- Pca2₁ Hf₀.₅Zr₀.₅O₂ with 3.12% Mg on cation sites, compensated by vacancies on 1.56% of O sites, (001) film, biaxial strain ε = +1%, one quasi-random cation arrangement in a Zr₁₆Hf₁₅MgO₆₃ cell: r²SCAN+rVV10 mean Born effective charge of Mg 2.25 e, mean Born effective charge of Hf 5.21 e, mean Born effective charge of Zr 5.29 e, mean Born effective charge of O -2.62 e
- HfO₂:Mg (3.12 cat%) in the monoclinic P21/c phase with compensating V_O on 1.56% of sites, fully relaxed, single Hf₃₁MgO₆₃ SQS: r²SCAN+rVV10 mean Born effective charge of Mg 2.26 e, mean Born effective charge of Hf 5.10 e, mean Born effective charge of O -2.55 e
- ZrO₂:Mg (3.12 cat%) in the monoclinic P21/c phase with compensating V_O on 1.56% of sites, film constrained in plane to the (111) net of the polar phase, biaxially strained by +1%, own lowest-energy orientation, alloy modeled by one Zr₃₁MgO₆₃ SQS: r²SCAN+rVV10 (remark: the monoclinic phase is strongly distorted) mean Born effective charge of Mg 2.25 e, mean Born effective charge of Zr 5.28 e, mean Born effective charge of O -2.63 e
- wurtzite ZnO doped with 58.3% Mg on the cation sites, fully relaxed, single Mg₂₈Zn₂₀O₄₈ SQS: r²SCAN+rVV10 mean Born effective charge of Mg (perpendicular to c) 1.86 e, mean Born effective charge of Mg (along c) 1.94 e, mean Born effective charge of Zn (perpendicular to c) 1.96 e, mean Born effective charge of Zn (along c) 2.00 e, mean Born effective charge of O (perpendicular to c) -1.90 e, mean Born effective charge of O (along c) -1.97 e
- charge-compensated Mg-doped tetragonal HfO₂ (P42/nmc) with Mg on 3.12% of cation sites and vacancies on 1.56% of O sites, film constrained in plane to the (111) net of the polar phase, biaxially strained by +3%, own lowest-energy orientation, alloy modeled by one Hf₃₁MgO₆₃ SQS: r²SCAN+rVV10 (remark: the tetragonal cell is distorted, and is tetragonal only on average) mean Born effective charge of Mg 2.25 e, mean Born effective charge of Hf 5.13 e, mean Born effective charge of O -2.56 e
- wurtzite Al0.67Sc0.33N with Mg on 8.33% of the cation sites and Hf on 8.33% of the cation sites, stress-free, one quasi-random Al24Sc16Hf4Mg4N48 cell: r²SCAN+rVV10 mean Born effective charge of Mg (perpendicular to c) 1.88 e, mean Born effective charge of Mg (along c) 2.08 e, mean Born effective charge of N (perpendicular to c) -2.80 e, mean Born effective charge of N (along c) -3.03 e
- monoclinic (P21/c) ZrO2 with Mg on 6.25% of the cation sites and compensating vacancies on 3.12% of the O sites, stress-free, one quasi-random Zr30Mg2O62 cell: r²SCAN+rVV10 mean Born effective charge of Mg 2.25 e, mean Born effective charge of Zr 5.22 e, mean Born effective charge of O -2.60 e
- wurtzite Al0.67Sc0.33N with Mg on 4.17% of the cation sites and Si on 4.17% of the cation sites, stress-free, one quasi-random Al28Sc16Si2Mg2N48 cell: r²SCAN+rVV10 mean Born effective charge of Mg (perpendicular to c) 1.85 e, mean Born effective charge of Mg (along c) 1.93 e, mean Born effective charge of N (perpendicular to c) -2.75 e, mean Born effective charge of N (along c) -2.92 e
- Al₀.₆₇Sc₀.₃₃N (wurtzite), Mg content 4.17% and Hf content 4.17% of cation sites, fully relaxed, single Al₂₈Sc₁₆Hf₂Mg₂N₄₈ SQS: r²SCAN+rVV10 mean Born effective charge of Mg (perpendicular to c) 1.85 e, mean Born effective charge of Mg (along c) 1.93 e, mean Born effective charge of N (perpendicular to c) -2.77 e, mean Born effective charge of N (along c) -2.96 e
- charge-compensated Mg-doped tetragonal ZrO₂ (P42/nmc) with Mg on 6.25% of cation sites and vacancies on 3.12% of O sites, film constrained in plane to the (001) net of the polar phase, biaxially strained by +2%, own lowest-energy orientation, alloy modeled by one Zr₃₀Mg₂O₆₂ SQS: r²SCAN+rVV10 (remark: the tetragonal cell is distorted, and is tetragonal only on average; the cell is held, and may deform if free) mean Born effective charge of Mg 2.25 e, mean Born effective charge of Zr 5.30 e, mean Born effective charge of O -2.64 e
- Pca2₁ Hf₀.₅Zr₀.₅O₂ with 6.25% Mg on cation sites, compensated by vacancies on 3.12% of O sites, (111) film, biaxial strain ε = 0%, one quasi-random cation arrangement in a Hf₁₅Zr₁₅Mg₂O₆₂ cell: r²SCAN+rVV10 mean Born effective charge of Mg 2.28 e, mean Born effective charge of Hf 5.17 e, mean Born effective charge of Zr 5.28 e, mean Born effective charge of O -2.60 e
- w-ZnO:Mg with Mg at 25% of cation sites, filling adjacent (0001) cation layers successively, variable-cell relaxation to zero stress, Zn₃₆Mg₁₂O₄₈ supercell: r²SCAN+rVV10 mean Born effective charge of Mg (perpendicular to c) 1.80 e, mean Born effective charge of Mg (along c) 2.22 e, mean Born effective charge of Zn (perpendicular to c) 2.08 e, mean Born effective charge of Zn (along c) 1.98 e, mean Born effective charge of O (perpendicular to c) -2.01 e, mean Born effective charge of O (along c) -2.04 e